r2SCAN ΔSCF run on monoclinic HfO2 [P21/c], interstitial Ag, charge +1, atom: Hf with 7 O at 2.07 to 2.24 Å and 1 Ag at 2.65 Å, 2.6 Å from the defect (remark: such values missed their lab check, which had only other elements; the frozen core may make Hf's shifts 10 to 20% too large) finished: core-level Hf 4f binding-energy shift (relative to the perfect crystal) = 0.28 eV, initial-state part of the Hf 4f shift (relative to the perfect crystal) = 0.39 eV, final-state (screening) part of the Hf 4f shift (relative to the perfect crystal) = -0.11 eV